{"compound": "Σ = 5 (310) symmetric tilt boundary about [001] in fcc copper decorated with substitutional silicon", "system": "40-site bicrystal (narrowest width 3.6 Å, GBs 12 Å apart) with one Si per 0.20 nm² of GB, stretched normal to the GB plane at 0 K with the lateral cell vectors frozen, strain defined with respect to the clean GB cell's length", "method": "r2SCAN", "remark": "not fully relaxed", "largest interstitial hole radius at 15% strain, measured to the nearest atom centre [angstrom]": 2.8, "largest lateral relative displacement of neighbouring atom pairs at 15% strain [angstrom]": 1.8}